With DFT-r2SCAN, we obtain for a (010) slab of orthorhombic Mo6W3V2Nb (Cmmm, #65) (9.4 Å thick) a workfunction of 4.2 eV.

With DFT (LDA), we obtain for the (001) surface of Fe2Ir (C2/m) (17.5 Å film) a workfunction of 5.3 eV.

With r²SCAN+SOC, we obtain for a (101) slab of tetragonal Al5CuRu4 (P4/m, #83) (11.0 Å thick) a workfunction of 4.2 eV.

With DFT-r2SCAN, we obtain for the (110) surface of Pd2AgSn (Fm-3m) (9.0 Å film) a workfunction of 4.7 eV.

With DFT-PBEsol, we obtain for a slab model of the (110) surface of FeMn2Ge (ca. 8 Å thick) (remark: doubtful) a workfunction of 4.7 eV.

Calculations on a (110) film of Ta2WCu (about 9 Å thick, with Pt for the outermost Cu) with DFT (LDA) yield a workfunction of 4.8 eV.

With DFT-HSE06, we obtain for a (110) slab of tetragonal Co2Mo2W (I4mm, #107) (4.4 Å thick) (remark: doubtful) a workfunction of 4.8 eV.

Calculations on the (11-20) surface of SrIrZnSn (R3m) (8.8 Å film) with DFT-PBEsol yield a workfunction of 3.8 eV.

Calculations on a (100) slab of tetragonal RuMg3 (I4/mmm, #139) (4.1 Å thick) with DFT-HSE06 yield a workfunction of 3.2 eV.

Calculations on a (100) slab of tetragonal Ni2DySi2 (I4/mmm, #139) (5.9 Å thick) with DFT-PBEsol yield a workfunction of 4.1 eV.

Calculations on the (010) surface of Mg2YNi (Cmcm) (9.9 Å film) with r²SCAN+rVV10 yield a workfunction of 3.0 eV.

With HSE12s, we obtain for a (100) slab of monoclinic In2Au3Pd (C2/m, #12) (12.0 Å thick) a workfunction of 4.4 eV.

Calculations on a (100) slab of orthorhombic Co2Sc2Si (Immm, #71) (7.5 Å thick) with DFT (LDA) yield a workfunction of 3.9 eV.

With WC, we obtain for an ultrathin sheet of VMoS4 a workfunction of 6.0 eV.

Calculations on a (10-10) slab of hexagonal NiPdGe (P-62m, #189) (10.8 Å thick) with DFT-HSE06 yield a workfunction of 4.6 eV.

Calculations on an ultrathin sheet of orthorhombic VTe5 (Cmcm, #63) (2 monolayers) with DFT-PBEsol (remark: doubtful: the k-mesh, or the interpolation on it, may be too coarse) yield a workfunction of 4.4 eV.

Calculations on a (101) slab of tetragonal Al3Nb5 (I4/mcm, #140) (4.5 Å thick) with r²SCAN+D3(BJ)-ATM yield a workfunction of 4.0 eV.

Calculations on a (100) slab of orthorhombic Bi2SnAu (Pmmn, #59) (5.9 Å thick) with optB88-vdW yield a workfunction of 4.4 eV.

With DFT (LDA), we obtain for a (110) slab of tetragonal Pd3NbMg2 (P4/mmm, #123) (8.2 Å thick) a workfunction of 4.4 eV.

Calculations on a (110) slab of cubic Zn2AuZr (F-43m, #216) (9.1 Å thick) with DFT-PBEsol yield a workfunction of 4.5 eV.

Calculations on a (100) slab of tetragonal RhCaP (I41md, #109) (8.2 Å thick) with DFT-HSE06 yield a workfunction of 3.2 eV.

With DFT-r2SCAN, we obtain for a (001) slab of tetragonal Cu4YP2 (P42/mnm, #136) (5.6 Å thick) a workfunction of 4.2 eV.

Calculations on a (10-10) slab of rhombohedral Rh4TiMg3 (R-3m, #166) (5.0 Å thick) with DFT (LDA) yield a workfunction of 3.8 eV.

With DFT-r2SCAN, we obtain for a (10-10) slab of hexagonal TiPo (P63/mmc, #194) (6.4 Å thick) a workfunction of 3.9 eV.